Simulation summary

## Ru4IrCoSi2 (space group P-4m2), on the lattice of Fe4IrCoSi2
r2SCAN results
theoretical band gap E_g: 0.0 eV

## Pd4Co4Si3Ge (space group Pm)
r2SCAN results
N(E) within ~0.4 eV of E_F: 0.481 states/eV per atom
spin polarization P close to the Fermi level: -28.51 %
maximum site-projected spin moment: 1.534 μB